DFT results

Calculations on AgZnSH [R3̄m, no. 166] with r2SCAN+D3(BJ)-ATM+SOC yield a hole effective mass (harmonic mean over directions) of 0.552 m0.
Calculations on La₂AlSbTe₆ [Cm, no. 8] with LDA yield a hole effective mass (harmonic mean over directions) of 0.325 m0.
Calculations on Zn₂Zr₃O₈ (zinc zirconium oxide) [C2/m, no. 12] with r2SCAN yield a hole effective mass (harmonic mean over directions) of 1.504 m0.
Calculations on BiSb₃Se₄Te₂ [R3m, no. 160] with MVS yield a hole effective mass (harmonic mean over directions) of 0.351 m0.
Calculations on Pb2Ti3O8 [C2/m] with LDA yield a hole effective mass (harmonic mean over directions) of 0.564 m0.
Calculations on CsLiSnS₂ (cesium lithium tin sulfide) [C2/m, no. 12] with r2SCAN yield a hole effective mass (harmonic mean over directions) of 1.496 m0 and a frequency of the highest optical mode at Γ in the computed cell of 427.8 cm-1.
With SG4, we obtain for MgCaZn₃Te₅ (magnesium calcium zinc telluride) [Imm2, no. 44] a hole effective mass (harmonic mean over directions) of 0.712 m0.
With TM, we obtain for Al6PAs3Sb2 [P-4m2] a hole effective mass (harmonic mean over directions) of 0.267 m0.
Calculations on LiCa2AsO [P4/mmm] with PBEsol yield a hole effective mass (harmonic mean over directions) of 0.133 m0, a Voigt–Reuss–Hill shear modulus of 54.44 GPa, a Young's modulus E in the Hill approximation of 128.8 GPa, a second-order elastic constant C11 of 152.0 GPa and a second-order elastic constant C12 of 33.74 GPa.
With MVS, we obtain for Ti₂Si₃C₅ [Imm2, no. 44] (remark: doubtful) a hole effective mass (harmonic mean over directions) of 0.788 m0.
With mBJ, we obtain for ZnIn2SnN4 [I-42m] a hole effective mass (harmonic mean over directions) of 0.289 m0.
With r2SCAN, we obtain for Ba₂NI [R3̄m, no. 166] a hole effective mass (harmonic mean over directions) of 1.567 m0.